First-principles data

rhombohedral Nb5 Re2 (R3̄m, No. 166) | DFT-PBEsol | volume 17 A^3/atom
tetragonal O1 Sr2 Te1 (P4/nmm, No. 129), P = 2 GPa | DFT-r2SCAN | volume 26 A^3/atom
triclinic Cd3 Mg1 S3 Se2 Zn1 (P1, No. 1), ordering with P1 symmetry, 45% of pairs unlike | DFT-HSE06 | volume 25 A^3/atom
tetragonal Co1 In5 Y1 (P4/mmm, No. 123), ε_[001] = +1.6%, uniaxial | DFT-r2SCAN | volume 22 A^3/atom